Formula, Space group, Method, ΔEf [eV per atom], experiment
HORb, "Cmc21, no. 36", r²SCAN, -1.41, HORb (P21/m): formation enthalpy = -98.9 kcal/mol (298 K)
Ag5In5Mg2, "Pmmm, no. 47", r²SCAN, 0.08, -